Calculated properties

When Mn3Fe (Immm) is calculated with r²SCAN + spin-orbit coupling, the orbital moment μL of Fe for spins parallel to the a axis is 0.029 Bohr magnetons.

We ran r²SCAN on tetragonal IrTi3O (I4/mcm) and found that its iridium electric field gradient (Vzz) is -3.89 ×10²¹ V/m², its (Vxx − Vyy)/Vzz at the Ir site is 0.08, its magnitude of the Ir quadrupole coupling constant is 76.7 MHz and its highest nuclear quadrupole resonance frequency of iridium is 38.4 MHz.

When monoclinic VDyO3 (P21/c) is calculated with r²SCAN+U shifted to the HSE06 gap, the long-wavelength index of refraction is 2.15, the ε∞ is 4.64, the real part of the complex refractive index at 589 nm is 2.24, the Δn (long-wavelength limit) is 0.099, the birefringence value (Δn) at λ = 589 nm is 0.178 and the Abbe's number is 14.

We ran r²SCAN on orthorhombic SrN6 (Fddd) (T = 300 K) and found that its frequency at 50% cumulative lattice thermal conductivity for 100 nm grains is 66 cm⁻¹ and its frequency at 90% cumulative lattice thermal conductivity for 100 nm grains is 157 cm⁻¹.

We ran r²SCAN on anti-bixbyite Mg3P2 (T = 300 K) and found that its median phonon mean free path for heat conduction is 84 nm, its median heat-carrier speed is 3.5 km/s and its thermal-conductivity-weighted median phonon lifetime is 20 ps.

When YAlIrO6 (P-31c) is calculated with r²SCAN, the iridium electric field gradient (Vzz) is 5.24 ×10²¹ V/m², the (Vxx − Vyy)/Vzz at the Ir site is 0.18, the magnitude of the Ir quadrupole coupling constant is 103 MHz and the highest nuclear quadrupole resonance frequency of iridium is 52.0 MHz.

We ran r²SCAN+rVV10 on the Rh(110)/MoSSe monolayer (Se side down) contact and found that its E_vac(with sheet) − E_vac(without sheet) is 0.642 eV.

We ran r²SCAN on C-type Sm2O3 (T = 300 K) and found that its frequency below which phonons contribute 50% of κL is 45 cm⁻¹ and its frequency below which phonons contribute 90% of κL is 107 cm⁻¹.

We ran r²SCAN on monoclinic Nb4LaS8 (C2/m) and found that its average volume per atom is 22 Å³/atom.

We ran r²SCAN+U on monoclinic BaMo3B4O12 (C2) and found that its B a-axis RMS displacement at 298 K is 0.076 Å, its B rms displacement from equilibrium along b, ⟨u_b²⟩^(1/2), at 298 K is 0.069 Å, its √⟨u_c²⟩ of B at 298 K is 0.072 Å, its O a-axis RMS displacement at 298 K is 0.094 Å, its O rms displacement from equilibrium along b, ⟨u_b²⟩^(1/2), at 298 K is 0.083 Å and its √⟨u_c²⟩ of O at 298 K is 0.089 Å.

When SrAuSb (P63/mmc) is calculated with r²SCAN+rVV10, the gold electric field gradient (Vzz) is 39.8 ×10²¹ V/m² and the (Vxx − Vyy)/Vzz at the Au site is 0.00.

When Ti2CrCu (P4/mmm) is calculated with r²SCAN, the mean spins by Hirshfeld partitioning (Cr) is 2.02 μB.

We ran r²SCAN shifted to the HSE06 gap on RbKBiF6 (P-31c) and found that its Δn (long-wavelength limit) is 0.012, its birefringence value (Δn) at λ = 589 nm is 0.044 and its direct optical absorption onset E_onset at 1 μm⁻¹ is 1.63 eV.

When amorphous GaNbO4 on 4H-SiC is calculated with r²SCAN with hybrid band edges (remark: a learned potential made the glass; this method failed a lab check: barrier for electrons), the band offset CBM(GaNbO4) − CBM(4H-SiC) is 0.039 eV.

When electrons as charge carriers in monoclinic TiZr4Pb5O15 (Cm) is calculated with HSE06 + spin-orbit coupling, the (PF/τ)_max (300 K) is 7.3 ×10¹⁰ W/(m K² s), the (PF/τ)_max (600 K) is 15 ×10¹⁰ W/(m K² s) and the (PF/τ)_max (900 K) is 23 ×10¹⁰ W/(m K² s).

When Y3RhPt2GaSn2 (Amm2) is calculated with r²SCAN, the platinum electric field gradient (Vzz) is 43.7 ×10²¹ V/m² and the (Vxx − Vyy)/Vzz at the Pt site is 0.14.